{"compound": "ScBN₂(112̄0) surface", "space_group": "P3m1", "system": "d_slab = 4.6 Å", "method": "vdW-DF-cx", "electron affinity [eV]": 1.76}